| Crystal | Space group | Case | Theory | Remark | Result |
|---|---|---|---|---|---|
| TaIrSi (tantalum iridium silicide) | F-43m, no. 216 | - | mTASK | - | harmonic mean of the directional hole effective masses 0.645 m_e |
| SnO (tin oxide) | Pca2₁, no. 29 | at 6 gigapascals | DFT-LDA | - | lowest zone-center optical phonon frequency (negative if imaginary) 72.58 1/cm |
| Hg₃MgSTe₃ | Amm2, no. 38 | - | HSE | - | calculated minimum vertical band gap 0.348 eV |
| K₂NaAgF₆ (potassium sodium silver fluoride) | Fm-3m, no. 225 | keeping the K₂NaCuF₆ lattice | GGA-PBEsol | doubtful: the cells may be in different spin or electronic states, so their differences needn't come from the stated change; without LO-TO splitting | top zone-centre optical mode 550 1/cm |
| MgZnCd₂Te₄ (magnesium zinc cadmium telluride) | Pm, no. 6 | - | r²SCAN+D4 | - | average volume per atom 32.7 A^3/atom |
| HfNbN2 | Pmmn | - | OFR2 | - | N(E) within ~0.2 eV of EF 0.329 states/eV per atom |
| LaPtAs (lanthanum platinum arsenide) | P6₃/mmc, no. 194 | - | SevenNet-0 (machine-learned potential) | - | bulk modulus B 97 GPa |
| TiWCu intermetallic | P4/nmm, no. 129 | - | PET-OMat-S (machine-learned potential) | - | lowest zone-center optical phonon frequency (negative if imaginary) 106.1 1/cm |
| MgPb₂Se₂Te | Immm, no. 71 | - | r²SCAN | - | average volume per atom 28.2 A^3/atom |
| Hg₂Li₂PSb | R3m, no. 160 | -1.5% strain along the [1-100] axis, no transverse cell relaxation | r²SCAN | - | lowest zone-center optical phonon frequency (negative if imaginary) 27.71 1/cm |
| B₃NP₂ | Imm2, no. 44 | -1.5% uniaxial strain parallel to [010] | DFT-LDA | - | total energy per atom referenced to zero strain 3.317 meV atom⁻¹; applied uniaxial stress (σ > 0 for tension) -7.635 GPa |
| TlZnInCl₆ (thallium zinc indium chloride) | P312, no. 149 | - | DD-r²SCANH | - | calculated energy band gap 6.06 eV |
| TbRu₂B₂ (terbium ruthenium boride) | I4/mmm, no. 139 | -0.5% uniaxial strain parallel to [110] | r²SCAN | - | lowest zone-center optical phonon frequency (negative if imaginary) 91.87 1/cm |
| HfPtS₂ (hafnium platinum sulfide) | R-3m, no. 166 | - | HSE | - | lowest zone-center optical phonon frequency (negative if imaginary) 56.86 1/cm |
| BaSrOsH₆ (barium strontium osmium hydride) | F-43m, no. 216 | - | DFT-LDA | - | average volume per atom 12.7 A^3/atom |
| corundum Ir₂O₃ | - | - | DFT-LDA | - | harmonic mean of the directional hole effective masses 3.785 m_e |